Q: What does DFT-PBEsol give for isolated Cu_ad on Rh(111) (biaxial tension, ε = 3%)?
A: The minimum adatom–Rh distance at the TS of the lowest-barrier hop is 2.39 Å, the transition-state height above the clean surface's topmost atom, for the lowest-barrier hop is 1.86 Å, the Bader charge at the transition state for the most favourable hop is 0.16 e and the absolute Hirshfeld spin moment of the adatom at the saddle point of the easiest hop is 0.00 Bohr magnetons.